DFT results

| formula | space group | case | theory | remark | result |
|---|---|---|---|---|---|
| AgSn2 | Fm-3m | - | PET-OMAD-S (machine-learned potential) | without LO-TO splitting | highest Γ-point phonon frequency 112 cm-1 |
| Sr2AuP | R3m | - | PBEsol | - | computed Eg (direct) 0.452 eV |
| Rb3TlCl4 | I4/mmm | +3% biaxial strain in the (100) plane | r2SCAN+SOC | - | cell volume per atom 37.1 Å³ per atom |
| Cs2MoOBr5 | I4mm | -1.5% biaxial strain in the (001) plane | PBEsol+U | - | net magnetization 0.11 μB per atom |